monoclinic HfO2 in P21/c, C on O's site next to La on Hf's site, on the O site with 4 Hf neighbours at a mean 2.20 Å, net spin 1 μB at charge -2 and 0 μB at charge -3, in a metastable form at charge -3 / r2SCAN (remark: the pair isn't bound at some charges; such barriers missed their lab check, and real ones can be far lower) / classical capture barrier from the configuration-coordinate curves (electron capture at charge -2): 0.08 eV / Marcus capture barrier (electron capture at charge -2): 0.07 eV
alpha-gallium nitride, complex of a B-for-Ga substitution and a Ca-for-Ga substitution (B_Ga–Ca_Ga), μ_tot(q = 0) = 1 μB, μ_tot(q = -1) = 0 μB / HSE06 (remark: such barriers missed their lab check, and real ones can be far lower) / classical capture barrier from the configuration-coordinate curves (electron capture at charge 0): 0.75 eV / Marcus capture barrier (electron capture at charge 0): 0.70 eV / Marcus capture barrier (hole capture at charge -1): 0.03 eV
β-gallium oxide in C2/m, S-for-O substitution (S_O), oxygen site having 3 gallium neighbours, mean distance 1.91 Å, excess of spin-up over spin-down worth 0 μB at charge +2 and 1 μB at charge +1 / HSE06 (remark: a lower electronic state was found; one charge is never the lowest (negative U); one vibration describes it poorly; from an extrapolated curve; such barriers missed their lab check, and real ones can be far lower) / classical capture barrier from the configuration-coordinate curves (electron capture at charge +2): 0.03 eV / Marcus capture barrier (electron capture at charge +2): 0.02 eV
hexagonal lanthanum oxide in P3̄m1, Co-for-La substitution (Co_La), μ_tot(q = 0) = 4 μB, μ_tot(q = -1) = 3 μB / DD-r²SCAN (remark: such barriers missed their lab check, and real ones can be far lower) / classical capture barrier from the configuration-coordinate curves (electron capture at charge 0): 1.05 eV / Marcus capture barrier (electron capture at charge 0): 0.88 eV